{"compound": "uncovered W(110) compared with OH/NH-terminated β-Si3N4(0001) (6.0 and 6.0 per nm² respectively)", "system": "initial uptake of tetrakis(dimethylamido)hafnium after the inhibitor bis(dimethylamino)dimethylsilane (100 Pa; a layer with a one-molecule gap in each cell wherever it stays), gas-phase precursor at a pressure of 10 Pa", "method": "transition-state theory on optB88-vdW//r2SCAN+rVV10 (no better than guessing on published processes)", "remark": "r2SCAN+rVV10 missed its lab check on sticking probabilities; first steps on ideal surfaces, not a film's selectivity; the slab has a lower form; this approach missed its lab check on selectivity; uptake on W(110) may be too high; uptake on hydroxylated Si3N4 may be too high", "log10 of the uptake rate on W(110) over that on hydroxylated Si3N4 (150 °C)": 0.0, "log10 of the uptake rate on W(110) over that on hydroxylated Si3N4 (250 °C)": 0.0, "log10 of the uptake rate on W(110) over that on hydroxylated Si3N4 (350 °C)": 0.0}